Simulation summary

compound	case	functional	remark	electric quadrupole coupling constant C_Q of the O-17 nucleus [MHz]	asymmetry parameter of the nuclear quadrupole interaction
amorphous form of InGaZnO<sub>4</sub>	O atom (bonded to 1 In, 1 Ga and 1 Zn; 3.10 Å from the defect) at interstitial H (charge -1; as H on metal; nearest metals In at 1.8 Å, In at 1.9 Å, Ga at 3.1 Å, Ga at 3.2 Å and Zn at 3.4 Å)	r2SCAN	such values missed their lab check; a learned potential made the glass; usually not the lowest form at this charge; includes a lasting rearrangement of the glass; the sign means little, as η is near 1	5.18	0.90